{"formula": "Al5Rh4Ta", "sg": "P4/mmm", "xc": "r2SCAN+rVV10", "remark": "doubtful: it includes the strain energy of another functional's geometry", "formation enthalpy [eV per atom]": -0.98}
{"formula": "LiNaTe", "sg": "Pnma", "xc": "r2SCAN+SOC", "formation enthalpy [eV per atom]": -1.17}
{"formula": "ordered KZnP0.5As0.5", "sg": "P-6m2", "xc": "WC", "formation enthalpy [eV per atom]": -0.44}
{"formula": "In3Pt2Pd", "sg": "P-3m1", "xc": "RPA@r2SCAN", "formation enthalpy [eV per atom]": -0.54}
{"formula": "monoclinic TaInO4", "xc": "HSE06", "formation enthalpy [eV per atom]": -2.45}
{"formula": "SrRa3O4", "sg": "Cmmm", "xc": "HSE06", "formation enthalpy [eV per atom]": -2.42}
{"formula": "AgYO2", "sg": "C2/m", "xc": "SCAN+rVV10", "formation enthalpy [eV per atom]": -2.58}
{"formula": "L12 Ag3Mg", "sg": "Pm-3m", "xc": "rev-vdW-DF2", "formation enthalpy [eV per atom]": -0.17}
{"formula": "Co2Si3", "sg": "P-3m1", "xc": "RPA@r2SCAN", "formation enthalpy [eV per atom]": -0.29}
{"formula": "ZnTi3C", "sg": "Pm-3m", "xc": "SG4", "formation enthalpy [eV per atom]": -0.53}
{"formula": "SnGe6C", "sg": "R3m", "xc": "PBEsol", "formation enthalpy [eV per atom]": 0.26}
{"formula": "Al4ZrSc", "sg": "F-43m", "xc": "RPA@r2SCAN", "formation enthalpy [eV per atom]": -0.54}
{"formula": "NaBZrO4", "sg": "I-4", "xc": "HSE06", "formation enthalpy [eV per atom]": -2.72}
{"formula": "ordered Li0.5K0.5AlS2", "sg": "I-4", "xc": "LDA", "remark": "doubtful: it includes the strain energy of another functional's geometry", "formation enthalpy [eV per atom]": -1.32}
{"formula": "IrLi", "sg": "P-6m2", "xc": "RPA@r2SCAN", "remark": "doubtful: it includes the strain energy of another functional's geometry", "formation enthalpy [eV per atom]": -0.19}
{"formula": "ordered AlAs0.25Sb0.75", "sg": "Pmm2", "xc": "MACE-MPA-0 (machine-learned potential)", "formation enthalpy [eV per atom]": -0.23}
{"formula": "HfZr2S3Se3", "sg": "P3m1", "xc": "optB88-vdW", "remark": "doubtful: it includes the strain energy of another functional's geometry", "formation enthalpy [eV per atom]": -1.63}
{"formula": "ordered CsSnP0.5Sb0.5", "sg": "P3m1", "xc": "PBEsol", "formation enthalpy [eV per atom]": -0.33}
{"formula": "Bi2Hf3", "sg": "R-3m", "xc": "OFR2", "formation enthalpy [eV per atom]": -0.14}
{"formula": "MgGa2Se4", "sg": "I-4", "xc": "PBEsol+SOC", "remark": "doubtful: it includes the strain energy of another functional's geometry", "formation enthalpy [eV per atom]": -0.76}
{"formula": "RbSnScF6", "sg": "P1", "xc": "PBEsol", "formation enthalpy [eV per atom]": -3.13}
{"formula": "ordered HgS0.25Te0.75", "sg": "P3m1", "xc": "r²SCAN", "formation enthalpy [eV per atom]": -0.17}
{"formula": "Nb2InC", "sg": "R3m", "xc": "HSE06", "formation enthalpy [eV per atom]": -0.58}
{"formula": "Sn2Cd3SeTe4", "sg": "I4mm", "xc": "r²SCAN", "formation enthalpy [eV per atom]": -0.38}
{"formula": "Al3ZnBa", "sg": "I4mm", "xc": "MACE-MPA-0 (machine-learned potential)", "formation enthalpy [eV per atom]": -0.26}
{"formula": "Li2CaOSe", "sg": "P4/mmm", "xc": "BLYP", "formation enthalpy [eV per atom]": -2.03}
{"formula": "Pb2ZnI6", "sg": "C2/m", "xc": "rVV10", "formation enthalpy [eV per atom]": -0.90}
{"formula": "Zr4C3N", "sg": "Pm-3m", "xc": "rev-vdW-DF2", "formation enthalpy [eV per atom]": -1.29}
{"formula": "AgHf4C2S", "sg": "P-6m2", "xc": "r²SCAN", "formation enthalpy [eV per atom]": -1.03}
{"formula": "Sr3AsBi", "sg": "Pmmn", "xc": "rev-vdW-DF2", "formation enthalpy [eV per atom]": -1.05}
{"formula": "AlVTa2N2", "sg": "P4/nmm", "xc": "PBEsol", "formation enthalpy [eV per atom]": -0.80}
{"formula": "Bi3ScSe2Te4", "sg": "Pm", "xc": "SevenNet-0+D3(BJ) (machine-learned potential)", "formation enthalpy [eV per atom]": -0.58}